DFT results

Mg4CdHgZn2Se8 [Pm] was studied in LDA (remark: doubtful: it includes the strain energy of another functional's geometry), where its ΔEf equals -0.83 eV per atom.

As1 Ca1 Cd1 [C2/m, monoclinic] was studied in r²SCAN, where its V/N equals 25.8 Å³ per atom.